Ba2NiRuO6 [Fm-3m] was studied in r²SCAN, where its average volume per atom equals 12.8 Å³ per atom.
Within r²SCAN+rVV10, magnesium germanium phosphide [I-42d] is found to have an average volume per atom of 21.9 Å³ per atom.
Within r²SCAN, Y4AuGa12 [Im-3m] is found to have an average volume per atom of 18.9 Å³ per atom.
Within r²SCAN+rVV10, AgSbTe [C2/m] is found to have an average volume per atom of 27.9 Å³ per atom.
Within r²SCAN, Tl3BiTe [P21/m] is found to have an average volume per atom of 35.6 Å³ per atom.
silver tetrabromoaluminate [P-42c] was studied in r²SCAN, where its average volume per atom equals 34.1 Å³ per atom.
Hf2Ge [I4/mcm] was studied in r²SCAN, where its average volume per atom equals 19.2 Å³ per atom.
Within r²SCAN, Cr5SiB2 [I4/mcm] is found to have an average volume per atom of 10.4 Å³ per atom.